When an O atom (bonded to 2 Si at 1.60 to 1.62 Å with an angle of 163°; 3.5 Å from the defect's centre; 2.6 Å into the amorphous SiO2 from the Si0.75Ge0.25/SiO2 interface at the channel's lower face) at a Si dangling bond (backed by two Ge and one Si) with P in place of the Si (charge 0; 0.5 Å into the Si0.75Ge0.25 from the Si0.75Ge0.25/SiO2 interface at the channel's lower face) in a stack of HfO2/SiO2 on strained Si0.75Ge0.25(001) lattice-matched in plane to Si is calculated with HSE06 ΔSCF (remark: atoms' shifts narrowly missed their lab check; one small model of the interface; the alloy is an ordered stand-in), the core-level O 1s binding-energy shift (relative to the same atom without the defect) is -0.14 eV.
We ran r²SCAN ΔSCF on HSE06 geometries on an O atom (bonded to 2 Zn at 1.90 Å and 1 In at 2.01 Å; 2.5 Å from the defect's centre; 0.3 Å into the amorphous InGaZnO4 from the interface) at an O vacancy (charge 0; 2.4 Å into the amorphous InGaZnO4 from the interface) in a stack of amorphous HfO2 on amorphous InGaZnO4 (remark: atoms' shifts narrowly missed their lab check; one small model of the interface; includes a wider rearrangement of the stack; atoms move off their sites) and found that its core-level O 1s binding-energy shift (relative to the mean line inside the amorphous InGaZnO4 without the defect) is -0.64 eV.
When an O atom (in C10H14IrO4; bonded to C; accepting 2 H bonds from O) of the adsorbed product of the step O-H* + Ir(acac)3 → O-Ir(acac)2* + Hacac on hydroxylated α-Al2O3(0001) termination with 15.3 μ-OH/nm² (at a coverage of 0.73/nm²) is calculated with HSE06 ΔSCF on r²SCAN+rVV10 geometries (remark: its lab check passed, but had no case like this; the product may have lower forms), the core-level O 1s binding-energy shift (relative to the substrate's own line) is 0.26 eV.
We ran HSE06 ΔSCF on an O atom (bonded to 4 Al at 1.86 to 2.18 Å; 4.3 Å from the defect's centre; 3.1 Å into the amorphous Al2O3 from the interface at the Si face (0001) of 4H-SiC) at an O vacancy (charge 0; 5.3 Å into the amorphous Al2O3 from the interface at the C face (000-1) of 4H-SiC) in a stack of Al2O3 on 4H-SiC(0001) (remark: atoms' shifts narrowly missed their lab check; one small model of the interface) and found that its core-level O 1s binding-energy shift (relative to the same atom without the defect) is 0.96 eV.
When an O atom (bonded to C, and to Hf of the surface; accepting an H bond from O) of intact adsorbed HCHO on amorphous HfO2 with 6.7 OH groups/nm² (at a coverage of 0.84/nm²) is calculated with r²SCAN ΔSCF on r²SCAN+rVV10 geometries (remark: not checked against measurements; one small patch, and a learned potential made the glass; at best metastable, as a reacted form is lower; a bond of the surface opens), the core-level O 1s binding-energy shift (relative to O bonded to C in gaseous HCHO) is -3.37 eV, the initial-state part of the O 1s shift (relative to O bonded to C in gaseous HCHO) is -1.15 eV and the final-state (screening) part of the O 1s shift (relative to O bonded to C in gaseous HCHO) is -2.22 eV.
When an O atom (bonded to 2 O, and to Ti of the surface) of intact adsorbed O3 on NH-terminated TiN(111) (1 ML of NH on the sites of the next N layer) (at a coverage of 1.08/nm²) is calculated with r²SCAN ΔSCF on r²SCAN+rVV10 geometries (remark: not checked against measurements; an idealized termination; at best metastable, as a reacted form is lower; a bond of the surface opens), the core-level O 1s binding-energy shift (relative to O bonded to 2 O in gaseous O3, after adding the adsorbate-free surface's work function) is -10.80 eV, the initial-state part of the O 1s shift (relative to O bonded to 2 O in gaseous O3, after adding the adsorbate-free surface's work function) is -6.23 eV and the final-state (screening) part of the O 1s shift (relative to O bonded to 2 O in gaseous O3, after adding the adsorbate-free surface's work function) is -4.57 eV.
We ran r²SCAN ΔSCF on HSE06 geometries on an added O atom (bonded to 3 Ga at 1.89 to 1.90 Å; 1.0 Å into the GaN from the interface at the N face (000-1) of GaN) at an N dangling bond (backed by three Ga) with O in place of the N (charge 0; 1.0 Å into the GaN from the interface at the N face (000-1) of GaN) in a stack of SiO2 on polar-face GaN (remark: atoms' shifts narrowly missed their lab check; one small model of the interface; includes this model's interface dipole) and found that its core-level O 1s binding-energy shift (relative to the mean line inside the amorphous SiO2 without the defect) is -0.52 eV.
We ran r²SCAN ΔSCF on r²SCAN+rVV10 geometries on an O atom (in CHO2; bonded to C, and to In of the surface; accepting an H bond from O; one of 2 alike) of reacted HCOOH (split into CHO2 (on In) and H (on O)) on (111) facet of In2O3 in the bixbyite structure, hydroxylated to 3.4 bridging OH per nm² (at a coverage of 0.56/nm²) (remark: not checked against measurements; other products may be lower) and found that its core-level O 1s binding-energy shift (relative to O bonded to C in gaseous HCOOH) is -2.30 eV, its initial-state part of the O 1s shift (relative to O bonded to C in gaseous HCOOH) is -0.24 eV and its final-state (screening) part of the O 1s shift (relative to O bonded to C in gaseous HCOOH) is -2.06 eV.
We ran r²SCAN ΔSCF on an O atom (of a hydroxyl; neighbours Ga at 1.93 Å (which has 4 O), Zn at 2.18 Å (3 O), Ga at 2.23 Å (5 O); H at 1.008 Å; 1.01 Å from the defect) at interstitial H (charge -1; as a hydroxyl; nearest metals Ga at 2.4 Å, Ga at 2.6 Å, Zn at 2.6 Å, Ga at 2.7 Å and Zn at 2.9 Å) in a-GaZnO (Ga:Zn = 5:1) (remark: a learned potential made the glass; metals trap two of the electrons; includes a lasting rearrangement of the glass; without the cell's charged background, about 0.2 eV higher per unit of positive charge) and found that its core-level O 1s binding-energy shift (relative to its element's mean in the defect-free film) is 1.44 eV.
We ran r²SCAN ΔSCF on HSE06 geometries on an O atom (bonded to 3 Al at 1.82 to 1.88 Å and 1 Zn at 2.23 Å; 4.6 Å from the defect's centre; 0.2 Å into the amorphous Al2O3 from the interface) at an O vacancy (charge +2; 2.2 Å into the amorphous InGaZn4O7 from the interface) in a stack of bilayer of a-Al2O3 on top of a-InGaZn4O7 (remark: atoms' shifts narrowly missed their lab check; one small model of the interface) and found that its core-level O 1s binding-energy shift (relative to the mean line inside the amorphous Al2O3 without the defect) is 1.82 eV.
We ran HSE06 ΔSCF on r²SCAN geometries on an O atom (of a hydroxyl; neighbours Ga at 1.90 Å (which has 4 O), Ga at 1.93 Å (4 O); H at 1.000 Å; 1.0 Å from the defect) at interstitial H (charge +1; as a hydroxyl; nearest metals Ga at 2.4 Å, Zn at 2.5 Å, Ga at 2.5 Å, Ga at 2.6 Å and Zn at 3.3 Å) in amorphous Ga-Zn oxide (Ga:Zn = 2:1) (remark: a learned potential made the glass; without the cell's charged background, about 0.2 eV higher per unit of positive charge) and found that its core-level O 1s binding-energy shift (relative to its element's mean in the defect-free film) is 1.95 eV.
We ran PBEsol ΔSCF on r²SCAN geometries on the F_{O}–Ge_{La} complex in hexagonal La2O3 (P-3m1, trigonal) (charge 0, on the O site with 4 La at 2.37 to 2.45 Å, atom: O with 1 Ge at 2.06 Å and 5 La at 2.63 to 2.90 Å, 2.1 Å from the defect) (remark: such values missed their lab check) and found that its core-level O 1s binding-energy shift (relative to the same site in the perfect crystal) is 0.57 eV and its core-level O 1s binding-energy shift (relative to the mean over O's sites in the perfect crystal) is 0.31 eV.